Calculated properties

With r²SCAN, we obtain for Fe<sub>5</sub>Ge [Cmmm, #65] a CIELAB lightness L* of 78, a CIELAB a* of 2, a color parameter b* of 2 and a chroma in the CIE L*a*b* colour space of 3.
Calculations on AuGaSb [P-1, #2] with r²SCAN yield a number of 5d electrons per gold atom in filled states of 9.5, a barycentre of the filled part of the Au 5d band referenced to the Fermi energy of -5.27 eV, a number of 4s electrons per gallium atom in filled states of 1.4, a barycentre of the filled part of the Ga 4s band referenced to the Fermi energy of -6.18 eV, a number of 4p electrons per gallium atom in filled states of 2.0 and a barycentre of the filled part of the Ga 4p band referenced to the Fermi energy of -3.94 eV.
Calculations on NaTlCo<sub>2</sub>Cl<sub>6</sub> [C2/c, #15] with r²SCAN+U+rVV10 yield a magnetization M of 0.00 μ_B/atom.
With HSE, we obtain for RbAuF<sub>2</sub> [P6<sub>3</sub>/mmc, #194] a calculated energy gap of 4.55 eV.
Calculations on Ca<sub>2</sub>AuZn [P2<sub>1</sub>/m, #11] with r²SCAN yield a calculated fundamental gap including spin–orbit effects of 0.00 eV.
Calculations on HoMnO<sub>3</sub> [P6<sub>3</sub>cm, #185] with r²SCAN+U yield a m<sub>h</sub>* (ab plane) of 4.6 m0 and an effective mass of holes in the c direction of 19 m0.
With r²SCAN+rVV10 shifted to the HSE06 gap, we obtain for OsBr3Cl [Cc] a n(589 nm) at 19° from c of 1.38, a refractive index at 589 nm nearly normal to the ac plane of 2.25 and a refractive index at 589 nm for light polarized at 18° to a of 2.61.
Calculations on SrTaO<sub>2</sub>N [Pc, #7] with r²SCAN yield an energy separation between the two highest valence bands of 0.00 eV.
With r²SCAN, we obtain for Ca<sub>3</sub>Ir<sub>2</sub>Ge<sub>3</sub> [Cmcm, #63] a N(E<sub>F</sub>) with SOC of 0.51 per eV per atom.
With r²SCAN, we obtain for CuMg<sub>14</sub>ZnO<sub>16</sub> [P4/mmm, #123] an atomic volume of 9.3 Å3/atom.
Calculations on CsNb<sub>6</sub>S<sub>8</sub> [P-3, #147] with r²SCAN yield a mean Bader charge on cesium atoms of 0.81 e, a mean Bader charge on niobium atoms of 1.38 e and a mean Bader charge on sulfur atoms of -1.14 e.
Calculations on MgCd<sub>2</sub>S<sub>3</sub> [Cmc2<sub>1</sub>, #36] with GW (G0W0 from r²SCAN) yield a calculated smallest direct band-gap energy E<sub>g</sub>,dir of 3.39 eV, a Z factor at the valence band edge of 0.77, a CBM quasiparticle weight Z of 0.82, a calculated fundamental gap including spin–orbit effects of 3.38 eV and a calculated smallest same-k valence-to-conduction gap with SOC of 3.38 eV.
With r²SCAN, we obtain for SrZn<sub>5</sub> [P6/mmm, #191] a stiffness coefficient c<sub>11</sub> of 98.1 GPa, a stiffness coefficient c<sub>12</sub> of 48.0 GPa, a stiffness coefficient c<sub>13</sub> of 37.9 GPa, a stiffness coefficient c<sub>33</sub> of 148 GPa and a stiffness coefficient c<sub>44</sub> of 47.5 GPa.
Calculations on Ba<sub>2</sub>MgAsP [Cmc2<sub>1</sub>, #36] with r²SCAN+rVV10 yield a mean Bader basin volume V<sub>Bader</sub> of Ba of 29.8 Å^3, a mean Bader basin volume V<sub>Bader</sub> of Mg of 7.7 Å^3, a mean Bader basin volume V<sub>Bader</sub> of As of 42.9 Å^3 and a mean Bader basin volume V<sub>Bader</sub> of P of 46.0 Å^3.
Calculations on NaAm(CO<sub>3</sub>)<sub>2</sub> [Pmc2<sub>1</sub>, #26] with r²SCAN shifted to the HSE06 gap yield an energy at which direct absorption first reaches 1 per micrometre of 3.39 eV, a calculated optical absorption onset relative to E<sub>g</sub> of 0.18 eV, an energy at which direct absorption first reaches 10 per micrometre of 3.41 eV, an absorption coefficient at 589 nm from direct transitions of 0.00 per μm and an ideal solar cell efficiency η (thickness L = 0.5 μm, direct absorption) of 1.5 %.
With r²SCAN, we obtain for Ca<sub>4</sub>Ag<sub>3</sub>Au<sub>2</sub> [P-3m1, #164] a λ at the reflectance dip of 540 nm and a reflectance at the local minimum of the reflection spectrum of 60 %.
Calculations on Li<sub>3</sub>GdAs<sub>2</sub> [P-3m1, #164] with r²SCAN yield a m<sub>h</sub>* (ab plane) of 1.3 m0 and an effective mass of holes in the c direction of 0.17 m0.
Calculations on NbOICl2 [C2] with r²SCAN with spin–orbit coupling yield a r2SCAN band gap with spin-orbit coupling of 1.37 eV.
With r²SCAN+U+rVV10 shifted to the HSE06 gap, we obtain for KVAsI<sub>6</sub> [P312, #149] a n(0) of 2.34, a high-frequency relative permittivity of 5.46, a n at 589 nm of 2.57, a birefringence in the long-wavelength limit of 0.106, a birefringence Δn at 589 nm of 0.173 and an energy at which direct absorption first reaches 1 per micrometre of 2.64 eV.
Calculations on Ba5SiO4Cl6 [C2/c] with r²SCAN yield an EFG V<sub>zz</sub> (Si) of -1.32 ×10²¹ V/m² and a quadrupole asymmetry parameter for silicon of 0.06.
Calculations on MgNi<sub>2</sub>Ga<sub>3</sub> [Cmcm, #63] with r²SCAN yield a bulk resistivity times mean free path along the axis where the product is largest of 18.4 ×10⁻¹⁶ Ω m².
With r²SCAN, we obtain for LaRh3BAs [Cmcm] a B quadrupolar coupling constant C<sub>Q</sub> (absolute value) of 0.524 MHz, a frequency of the uppermost B NQR line of 0.270 MHz, an EFG V<sub>zz</sub> (As) of -11.1 ×10²¹ V/m², a quadrupole asymmetry parameter for arsenic of 0.51, an As quadrupolar coupling constant C<sub>Q</sub> (absolute value) of 83.7 MHz and a frequency of the uppermost As NQR line of 43.7 MHz.
Calculations on TlSrLaBr<sub>6</sub> [P-31c, #163] with r²SCAN+rVV10 yield a number of 6s electrons per thallium atom in filled states of 2.0, a centroid of the occupied Tl 6s PDOS (E<sub>VBM</sub> = 0) of -3.27 eV, a number of 6p electrons per thallium atom in filled states of 0.8, a number of 5d electrons per lanthanum atom in filled states of 1.6, a number of 4f electrons per lanthanum atom in filled states of 0.2 and a centroid of the occupied La 4f PDOS (E<sub>VBM</sub> = 0) of -1.25 eV.
Calculations on Li<sub>2</sub>Ba<sub>2</sub>ThSe<sub>5</sub> [C2/m, #12] with r²SCAN+rVV10 yield a K<sub>0</sub> of 38 GPa.